rev-vdW-DF2 gives Ni(iPr-amd)2 adsorbed on Ni/Si-terminated NiSi(111) precovered with 7.8 Ni per nm² (1.54 nm² cell, iPr-amd: N,N'-diisopropylacetamidinate) (remark: the surface itself rearranges; close to its periodic image, so may depend on the cell's size) a shortest adsorbate-to-substrate Ni–Si bond distance of 2.27 angstrom, a shortest bond from adsorbate Ni to surface Ni of 2.41 angstrom, a shortest adsorbate-to-substrate N–Ni bond distance of 1.96 angstrom, a shortest adsorbate-to-substrate N–Si bond distance of 1.85 angstrom, a shortest adsorbate-to-substrate H–Ni bond distance of 1.82 angstrom and a largest C-C bond length inside the adsorbate of 1.54 angstrom.